Calculated properties

At the r²SCAN+D3(BJ)-ATM level, V_N^{0} (site 4 of 8) in Al5InSc2N8 (Pm, No. 6) (pure-element reservoirs, 32-atom supercell) (remark: doubtful: it includes the strain energy of another functional's geometry) shows an energy of formation of 5.2 eV.

According to PET-OMat-S (machine-learned potential), Mo_W^{0} (site 3 of 3) in MoW6Nb (P4/mmm, No. 123) (pure-element reservoirs, 32-atom supercell) has an energy of formation of 0.0 eV.

At the DFT-r2SCAN level, a (0 1 0) slab of NbTi5 (Amm2, No. 38) (d_slab = 6.5 Å) shows an E_vac − E_F of 3.3 eV.

At the DFT (LDA) level, a neutral Y vacancy in YNiGa (Pnma) (24-atom cell, from the pure elements) (remark: doubtful: it includes the strain energy of another functional's geometry) shows an energy of formation of 3.8 eV.

According to mBEEF, In substituting for Ti in CaTiF6 (R-3) (1 in 4) (remark: doubtful) has a total spin moment m_s of the cell of 1 μ_B.

According to DFT-r2SCAN, the (001) surface of UTcC2 (Pnma) (5.5 Å film) has an E_vac − E_F of 4.8 eV.

According to vdW-DF-C09, a (10-10) slab of Ni2Rh7 (P-31m, No. 162) (d_slab = 7.9 Å) (remark: doubtful: it includes the strain energy of another functional's geometry) has a surface energy of 3.0 J/m2.

At the HSEsol level, CaSr3Se4 (Pm-3m, No. 221) shows a calculated energy gap of 2.9 eV.

At the WC level, a (1 0 0) slab of Pt3Co (I4/mmm, No. 139) (d_slab = 3.8 Å) (remark: doubtful: it includes the strain energy of another functional's geometry) shows a surface energy of 2.6 J/m2.

According to DFT-HSE06, the (110) surface of Al3PAs2 (Cmc21) (11.9 Å film) has a calculated lowest direct band-gap energy E_dir of 2.438 eV.

According to DFT-PBEsol, a (11-20) slab of PdRbF6 (R-3m, No. 166) (d_slab = 7.7 Å) has a surface energy of 0.1 J/m2.

According to DFT-r2SCAN, Al4Mg8Ca (C2/m, No. 12) has a lattice parameter a of 11.44 angstrom, a b-axis lattice constant of 9.966 angstrom and a c-axis length of 5.622 angstrom.

At the DFT-HSE06 level, a (0 0 1) slab of TcKO3 (P2_1/m, No. 11) (d_slab = 19.6 Å) shows an electron affinity χ of 2.2 eV.

At the MS0 level, a (1 1 0) slab of Al3AuRu2 (P4/mmm, No. 123) (d_slab = 8.7 Å) (remark: doubtful: it includes the strain energy of another functional's geometry) shows a surface energy of 2.0 J/m2.

At the LC-ωPBE+SOC level, CdCu2GeS2Te2 (Fmm2, No. 42) shows a calculated max. energy gap near E_F of 5.425 eV and a calculated E_gap (HOMO-LUMO) of 5.425 eV.

At the DFT-PBEsol level, SnIr (P-3m1, No. 164) shows a density of states within about 0.4 eV of the Fermi energy of 0.441 states/eV per atom.